Formula; Symmetry; Method; Result
silver(I) arsenate (Ag3AsO4); P-43n; r2SCAN meta-GGA; "mean Ag Bader volume 18.8 Å^3; mean As Bader volume 7.7 Å^3; mean O Bader volume 12.9 Å^3"
MgPt4Y; F-43m; r2SCAN meta-GGA; "ωp 4.74 eV; vF,rms 6.55 ×10⁵ m/s; ρ0 × λ 14.7 ×10⁻¹⁶ Ω m²"
AgBPt3; Imm2; r2SCAN meta-GGA; "spectral width of the indefinite-permittivity range 0.00 eV; mean interband ε″ (800–2500 nm) 32"
LaNa2PuS4; P2/m; r2SCAN meta-GGA; formation enthalpy -2.0 eV atom⁻¹